Relaxed structures from a DFT study of Ga on Si's site at the Si core of the 30° Shockley partial in SiC (F-43m)

They can include metastable forms and reference structures, such as a clean host or a free molecule. Learned potentials proposed many of the starting structures, and made any amorphous part.

The defect in the dipole's cell (C288GaSi287, charge -1), relaxed in r2SCAN:
576
Lattice="16.4965 -15.1155 0.7512 15.6266 15.1155 -0.6638 0 0 12.3218" pbc="T T T"
C 9.609 7.228 -0.271
Si 20.344 5.344 -0.165
C 20.322 7.226 -0.172
Si 11.405 7.854 -0.187
Si 22.092 7.86 -0.229
C 11.425 9.745 -0.166
C 16.853 2.197 -0.053
Si 13.274 2.825 -0.09
Si 18.621 2.828 -0.077
C 13.224 4.71 -0.141
C 18.573 4.714 -0.123
Si 15.005 5.337 -0.12
C 14.987 7.223 -0.131
Si 16.768 7.85 -0.127
C 16.772 9.736 -0.103
Si 13.219 10.372 -0.106
Si 18.549 10.361 -0.123
C 18.57 12.247 -0.071
Si 11.667 0.3 0.042
Si 16.936 0.31 0.032
C 13.27 12.262 -0.037
Si 15.067 12.899 -0.018
C 9.974 -0.362 0.115
Si 9.988 -2.252 0.229
Si 20.633 -2.185 0.185
C 22.52 -5.336 0.32
C 24.329 -2.763 0.338
Si 8.252 -4.815 0.365
Si 24.317 -4.676 0.39
C 8.273 -2.994 0.36
C 6.462 -5.389 0.452
Si 4.706 -2.234 0.547
Si 26.172 -2.168 0.651
C 4.737 -0.337 0.658
Si 3.049 0.319 0.743
C 31.691 -0.322 0.843
C 26.418 -0.332 0.927
Si 29.932 0.315 0.895
C 3.239 2.211 0.913
Si 5.058 2.821 0.974
Si 26.52 2.905 1.133
C 5.099 4.713 1.058
C 26.558 4.783 1.166
Si 6.904 5.32 1.19
Si 8.708 7.875 1.243
C 7.369 -0.501 1.259
C 8.786 2.146 1.318
C 24.762 2.442 1.252
C 10.526 4.701 1.33
Si 22.998 5.387 1.288
C 22.982 7.259 1.295
Si 10.566 2.81 1.385
Si 21.28 2.839 1.405
C 15.904 4.71 1.428
C 21.237 4.728 1.366
Si 12.315 5.334 1.383
Si 17.68 5.338 1.418
C 12.305 7.224 1.367
C 17.658 7.223 1.408
Si 19.434 7.849 1.379
Si 14.093 7.852 1.406
C 14.107 9.741 1.433
C 19.431 9.731 1.399
Si 15.892 10.37 1.448
C 22.989 -0.372 1.494
Ga 24.722 0.507 1.538
C 14.181 2.195 1.474
C 19.516 2.204 1.468
Si 15.954 2.824 1.475
C 15.935 12.259 1.509
Si 17.72 12.895 1.496
C 12.524 -0.325 1.62
C 17.841 -0.318 1.585
Si 9.001 0.27 1.571
Si 14.28 0.309 1.584
Si 19.601 0.317 1.554
C 14.406 -12.903 1.689
Si 16.184 -12.274 1.67
C 16.232 -10.383 1.73
Si 18.016 -9.756 1.742
Si 16.219 -4.718 1.739
C 16.17 -2.834 1.689
Si 12.609 -2.21 1.706
Si 17.942 -2.203 1.685
Si 12.693 -9.731 1.777
C 18.03 -7.867 1.765
C 12.695 -7.849 1.796
Si 14.466 -7.229 1.765
Si 19.816 -7.241 1.801
C 19.804 -5.356 1.782
C 14.446 -5.345 1.752
Si 10.887 -4.734 1.816
Si 21.59 -4.72 1.832
C 10.854 -2.851 1.78
C 21.541 -2.848 1.768
Si 7.359 -2.303 1.84
Si 23.315 -2.163 1.781
C 23.416 -7.887 1.92
Si 9.135 -7.247 1.896
C 9.124 -5.377 1.908
C 25.22 -5.333 1.968
Si 5.576 -4.763 2.008
C 5.59 -2.891 2.036
Si 27.026 -4.727 2.116
Si 5.798 0.274 2.114
C 27.069 -2.845 2.195
Si 28.882 -2.212 2.265
C 2.193 -0.326 2.277
Si 0.444 0.314 2.326
C 29.045 -0.321 2.421
Si 27.294 0.314 2.479
C 5.99 2.154 2.505
C 27.381 2.222 2.639
Si 25.659 5.384 2.728
Si 7.817 2.745 2.781
Si 23.905 2.94 2.816
C 7.814 4.664 2.767
C 23.873 4.807 2.822
Si 9.607 5.322 2.842
C 9.609 7.227 2.81
C 22.169 2.218 2.942
C 13.22 4.706 2.94
Si 20.347 5.346 2.913
C 14.988 7.223 2.949
C 20.324 7.23 2.908
Si 11.405 7.854 2.894
Si 22.095 7.867 2.852
C 11.422 9.747 2.916
Si 22.231 0.316 3.039
C 11.483 2.184 2.968
C 16.856 2.197 3.026
Si 13.267 2.819 2.993
Si 18.623 2.829 3.002
C 18.575 4.715 2.957
Si 15.004 5.335 2.96
Si 16.77 7.851 2.953
C 16.778 9.74 2.976
Si 13.216 10.372 2.976
Si 18.559 10.366 2.957
C 13.262 12.262 3.048
C 18.602 12.259 3.007
C 15.19 -0.321 3.129
C 20.475 -0.312 3.129
Si 11.585 0.302 3.134
Si 16.945 0.31 3.112
Si 15.057 12.898 3.065
C 17.062 -12.904 3.2
Si 13.524 -12.269 3.248
Si 18.856 -12.275 3.212
C 13.51 -2.84 3.246
Si 15.271 -2.206 3.217
C 9.79 -0.342 3.216
C 13.569 -10.375 3.301
C 18.906 -10.384 3.283
Si 15.345 -9.751 3.28
Si 20.701 -9.763 3.339
C 15.354 -7.861 3.301
Si 11.801 -7.235 3.348
Si 17.134 -7.235 3.301
C 11.785 -5.356 3.341
C 17.118 -5.348 3.288
Si 13.551 -4.723 3.293
Si 18.9 -4.72 3.304
C 18.848 -2.835 3.251
Si 9.943 -2.219 3.314
Si 20.627 -2.196 3.265
C 10.032 -7.863 3.409
C 20.721 -7.867 3.356
Si 22.516 -7.239 3.433
C 22.52 -5.335 3.4
C 24.325 -2.755 3.414
C 6.455 -5.372 3.534
Si 8.217 -4.736 3.452
Si 24.316 -4.674 3.469
C 8.179 -2.816 3.452
Si 4.768 -2.242 3.623
Si 26.173 -2.181 3.727
C 4.95 -0.349 3.714
Si 3.148 0.303 3.806
C 31.662 -0.322 3.931
C 26.416 -0.316 4.036
Si 29.91 0.317 3.985
Si 24.752 0.531 3.961
C 3.263 2.198 3.987
Si 5.074 2.811 4.047
C 5.105 4.708 4.131
Si 26.535 2.896 4.216
C 26.551 4.77 4.247
Si 6.907 5.319 4.267
Si 8.709 7.875 4.322
C 8.752 2.127 4.417
C 24.782 2.35 4.354
C 10.518 4.692 4.413
C 21.234 4.728 4.446
Si 22.994 5.392 4.373
C 12.304 7.22 4.446
C 22.98 7.261 4.377
C 19.513 2.204 4.548
Si 10.553 2.796 4.473
Si 21.275 2.84 4.481
C 15.904 4.71 4.508
Si 12.312 5.329 4.464
Si 17.68 5.337 4.497
C 17.658 7.222 4.488
Si 14.093 7.85 4.486
Si 19.433 7.847 4.46
C 14.108 9.739 4.511
C 19.428 9.728 4.483
Si 15.894 10.369 4.526
C 23.184 -0.282 4.617
Si 14.284 0.308 4.646
Si 19.587 0.317 4.643
C 14.183 2.194 4.552
Si 15.955 2.824 4.554
C 15.938 12.259 4.583
Si 17.723 12.896 4.568
C 12.531 -0.328 4.668
C 17.831 -0.319 4.672
C 14.397 -12.901 4.771
Si 16.179 -12.271 4.751
C 16.23 -10.38 4.811
Si 18.015 -9.751 4.823
C 18.031 -7.861 4.846
Si 14.464 -7.231 4.847
C 14.444 -5.347 4.836
Si 16.218 -4.72 4.821
C 10.855 -2.857 4.836
C 16.168 -2.835 4.773
C 21.569 -2.813 4.846
Si 12.609 -2.213 4.774
Si 17.938 -2.203 4.768
Si 8.929 0.262 4.823
Si 12.692 -9.736 4.858
C 12.692 -7.854 4.879
Si 19.82 -7.235 4.882
C 19.813 -5.343 4.863
Si 10.887 -4.738 4.882
Si 21.603 -4.704 4.91
Si 23.36 -2.139 4.875
C 23.417 -7.887 4.999
Si 9.134 -7.25 4.956
C 9.124 -5.382 4.954
C 25.219 -5.331 5.047
Si 5.573 -4.769 5.1
C 5.577 -2.9 5.149
Si 7.336 -2.296 5.102
Si 27.023 -4.724 5.198
C 27.06 -2.833 5.281
Si 28.875 -2.208 5.35
C 2.206 -0.323 5.321
Si 0.453 0.315 5.382
Si 5.722 0.291 5.367
C 29.008 -0.315 5.516
Si 27.244 0.334 5.592
C 5.958 2.179 5.603
C 7.341 -0.489 5.681
C 27.38 2.229 5.729
C 7.809 4.673 5.849
Si 25.655 5.384 5.808
Si 7.798 2.761 5.872
Si 23.899 2.907 5.895
C 23.877 4.782 5.893
Si 9.606 5.324 5.924
C 9.609 7.229 5.89
Si 22.091 7.86 5.933
C 11.5 2.185 6.046
C 22.161 2.224 6.02
C 13.224 4.709 6.02
C 18.572 4.713 6.038
Si 15.005 5.336 6.04
Si 20.343 5.344 5.994
C 14.988 7.223 6.029
C 20.321 7.225 5.989
Si 16.768 7.849 6.033
Si 11.406 7.854 5.973
C 11.425 9.747 5.993
Si 18.549 10.361 6.037
Si 22.256 0.338 6.112
C 16.853 2.196 6.108
Si 13.274 2.824 6.071
Si 18.62 2.828 6.082
C 16.773 9.736 6.057
Si 13.22 10.372 6.053
C 18.571 12.247 6.089
C 13.271 12.261 6.122
Si 15.068 12.898 6.142
C 15.172 -0.32 6.213
C 20.497 -0.305 6.189
Si 11.667 0.3 6.202
Si 16.935 0.31 6.194
C 17.066 -12.904 6.273
Si 13.527 -12.269 6.333
Si 18.861 -12.275 6.286
C 13.499 -2.836 6.327
C 18.855 -2.831 6.33
Si 15.264 -2.205 6.298
Si 20.633 -2.187 6.342
C 9.974 -0.362 6.276
C 13.568 -10.376 6.383
C 18.908 -10.384 6.358
Si 15.345 -9.75 6.361
Si 20.704 -9.766 6.415
C 15.355 -7.861 6.382
C 20.722 -7.869 6.435
Si 11.796 -7.233 6.429
Si 17.135 -7.234 6.382
C 11.775 -5.351 6.422
C 17.121 -5.347 6.369
Si 13.546 -4.721 6.375
Si 18.903 -4.717 6.385
Si 9.988 -2.252 6.39
C 10.022 -7.853 6.489
Si 22.517 -7.239 6.512
C 22.52 -5.334 6.481
Si 8.252 -4.816 6.526
C 8.273 -2.994 6.521
C 24.321 -2.762 6.5
C 6.462 -5.389 6.614
Si 24.316 -4.678 6.551
Si 4.706 -2.233 6.707
Si 26.15 -2.172 6.813
C 4.738 -0.336 6.818
Si 3.051 0.319 6.903
C 31.687 -0.321 7.003
C 26.305 -0.285 7.113
Si 29.929 0.317 7.053
C 3.24 2.211 7.074
Si 5.059 2.822 7.135
C 5.099 4.714 7.219
Si 26.523 2.891 7.294
C 26.545 4.765 7.328
C 7.369 -0.501 7.42
C 24.751 2.349 7.422
Si 6.905 5.321 7.351
Si 22.994 5.388 7.448
Si 8.71 7.875 7.404
C 8.786 2.146 7.479
Si 10.566 2.81 7.546
C 10.526 4.701 7.491
C 21.235 4.729 7.527
Si 12.315 5.334 7.543
C 12.306 7.223 7.526
C 22.981 7.258 7.456
Si 19.433 7.849 7.54
C 14.18 2.195 7.635
C 19.515 2.205 7.629
Si 15.953 2.825 7.636
Si 21.274 2.843 7.564
C 15.903 4.71 7.589
Si 17.679 5.338 7.578
C 17.658 7.223 7.568
Si 14.094 7.851 7.566
C 14.108 9.74 7.593
C 19.43 9.731 7.559
Si 15.893 10.369 7.608
C 17.842 -0.318 7.747
C 23.086 -0.309 7.662
Si 9.001 0.269 7.732
Si 14.278 0.309 7.745
Si 19.6 0.319 7.716
C 15.937 12.259 7.668
Si 17.722 12.895 7.656
Si 16.186 -12.273 7.831
Si 17.942 -2.202 7.847
C 12.523 -0.325 7.781
Si 24.728 0.529 7.76
C 14.405 -12.902 7.85
C 16.232 -10.381 7.891
Si 18.017 -9.754 7.903
Si 12.689 -9.739 7.938
C 18.032 -7.864 7.926
Si 14.463 -7.232 7.926
C 14.445 -5.347 7.913
C 19.81 -5.346 7.943
Si 16.219 -4.719 7.9
C 10.854 -2.852 7.941
C 16.171 -2.834 7.85
C 21.556 -2.823 7.928
Si 12.608 -2.21 7.867
C 12.69 -7.856 7.957
Si 19.82 -7.237 7.962
Si 10.886 -4.735 7.976
Si 21.599 -4.71 7.992
Si 7.359 -2.303 8.001
Si 23.336 -2.156 7.952
C 23.416 -7.885 8.081
Si 9.134 -7.249 8.056
C 9.123 -5.379 8.069
C 25.221 -5.331 8.128
Si 5.575 -4.762 8.168
C 5.589 -2.89 8.197
Si 27.027 -4.725 8.273
C 27.069 -2.834 8.348
Si 5.799 0.275 8.274
Si 28.886 -2.215 8.422
C 2.195 -0.326 8.435
Si 0.448 0.315 8.484
C 29.036 -0.321 8.572
Si 27.299 0.323 8.661
C 5.99 2.154 8.665
C 27.382 2.226 8.804
Si 7.817 2.746 8.941
C 7.814 4.664 8.928
Si 25.66 5.384 8.892
Si 23.892 2.947 8.991
C 23.875 4.802 8.976
Si 9.608 5.321 9.003
C 9.609 7.227 8.971
Si 22.093 7.87 9.011
C 11.483 2.184 9.129
C 22.163 2.225 9.106
C 13.22 4.706 9.101
C 18.573 4.716 9.117
Si 15.004 5.335 9.121
Si 20.344 5.348 9.075
C 14.988 7.223 9.11
C 20.323 7.231 9.068
Si 11.405 7.854 9.053
Si 16.77 7.851 9.114
C 11.423 9.746 9.073
C 16.778 9.74 9.137
Si 13.218 10.372 9.135
Si 18.559 10.367 9.118
Si 22.226 0.331 9.213
C 16.855 2.198 9.187
Si 13.267 2.819 9.153
Si 18.621 2.831 9.163
C 13.265 12.262 9.204
C 18.602 12.259 9.168
Si 15.06 12.898 9.223
C 15.188 -0.32 9.289
C 20.484 -0.309 9.283
Si 11.584 0.302 9.295
Si 16.942 0.311 9.272
C 17.064 -12.903 9.359
Si 13.53 -12.267 9.411
Si 18.857 -12.274 9.372
C 18.907 -10.383 9.444
Si 15.346 -9.75 9.441
C 17.12 -5.346 9.449
C 13.509 -2.84 9.406
C 18.853 -2.832 9.412
Si 15.27 -2.206 9.378
Si 20.631 -2.192 9.431
C 9.79 -0.342 9.377
C 13.568 -10.375 9.462
Si 20.702 -9.761 9.5
C 15.354 -7.86 9.462
C 20.722 -7.865 9.516
Si 11.801 -7.236 9.51
Si 17.135 -7.234 9.463
C 11.785 -5.357 9.501
Si 13.551 -4.723 9.454
Si 18.902 -4.718 9.467
Si 9.943 -2.219 9.474
C 10.031 -7.865 9.569
Si 22.517 -7.236 9.594
C 22.522 -5.329 9.561
Si 8.217 -4.735 9.613
Si 24.32 -4.674 9.631
C 8.179 -2.816 9.612
C 24.333 -2.75 9.577
C 6.454 -5.37 9.693
Si 4.768 -2.242 9.784
Si 26.185 -2.184 9.894
C 4.95 -0.348 9.875
Si 3.149 0.304 9.966
C 31.667 -0.323 10.084
Si 29.919 0.318 10.141
Si 24.779 0.527 10.129
C 3.263 2.199 10.147
C 26.431 -0.318 10.203
Si 5.074 2.811 10.208
C 5.105 4.709 10.292
Si 26.539 2.899 10.385
C 26.551 4.772 10.41
Si 6.907 5.32 10.428
C 24.783 2.345 10.506
Si 22.991 5.397 10.532
C 22.979 7.265 10.532
Si 8.709 7.875 10.483
C 8.751 2.127 10.578
Si 10.553 2.796 10.634
C 10.518 4.692 10.574
C 21.232 4.731 10.606
Si 12.312 5.329 10.624
C 12.303 7.221 10.607
C 17.657 7.222 10.649
Si 19.433 7.848 10.621
Si 14.092 7.85 10.647
C 19.428 9.729 10.644
C 14.183 2.195 10.713
C 19.51 2.206 10.708
Si 15.955 2.824 10.715
Si 21.271 2.844 10.652
C 15.904 4.71 10.669
Si 17.68 5.338 10.659
C 14.107 9.74 10.672
Si 15.893 10.369 10.687
C 15.937 12.259 10.744
Si 17.723 12.896 10.728
C 12.531 -0.327 10.828
C 17.829 -0.318 10.827
C 23.197 -0.273 10.763
Si 14.283 0.309 10.806
Si 19.583 0.32 10.804
C 14.401 -12.9 10.93
Si 16.182 -12.27 10.911
C 16.169 -2.834 10.932
Si 12.609 -2.213 10.934
Si 17.939 -2.202 10.929
C 16.231 -10.379 10.971
Si 18.016 -9.751 10.983
Si 12.693 -9.735 11.021
C 12.692 -7.853 11.04
C 18.032 -7.86 11.006
Si 14.464 -7.231 11.008
Si 19.821 -7.233 11.043
C 14.445 -5.346 10.996
C 19.815 -5.341 11.024
Si 10.887 -4.737 11.043
Si 16.218 -4.719 10.982
C 10.855 -2.857 10.996
C 21.574 -2.808 11.009
Si 23.368 -2.136 11.045
Si 8.929 0.262 10.984
Si 9.134 -7.249 11.117
C 9.124 -5.38 11.114
Si 21.605 -4.701 11.075
C 23.417 -7.887 11.16
C 25.22 -5.333 11.208
Si 5.572 -4.768 11.261
C 5.577 -2.9 11.31
Si 7.336 -2.296 11.263
Si 27.027 -4.728 11.357
C 27.07 -2.846 11.436
Si 28.881 -2.208 11.509
C 2.206 -0.323 11.481
Si 0.453 0.315 11.542
Si 5.721 0.291 11.528
C 29.035 -0.315 11.663
C 7.341 -0.489 11.843
Si 27.276 0.329 11.761
C 5.957 2.178 11.764
C 27.387 2.231 11.888
Si 7.798 2.76 12.033
C 7.808 4.672 12.01
C 23.874 4.797 12.041
Si 25.655 5.39 11.973
Si 23.9 2.918 12.065
Si 9.605 5.323 12.085
C 11.5 2.186 12.207
C 22.161 2.224 12.18
C 20.486 -0.302 12.337
Si 22.256 0.332 12.284
C 17.066 -12.904 12.434
Si 18.86 -12.276 12.447
C 15.172 -0.319 12.373
Si 13.528 -12.267 12.495
C 13.572 -10.374 12.544
C 18.908 -10.385 12.518
Si 15.347 -9.749 12.522
C 15.356 -7.86 12.543
Si 17.136 -7.234 12.543
C 17.12 -5.347 12.529
Si 13.546 -4.72 12.535
Si 18.902 -4.717 12.546
C 13.499 -2.835 12.488
C 18.853 -2.831 12.489
Si 15.264 -2.205 12.459
Si 20.704 -9.767 12.576
C 20.722 -7.87 12.595
C 10.023 -7.848 12.649
Si 11.797 -7.23 12.591
C 11.776 -5.348 12.583
Si 22.517 -7.24 12.673
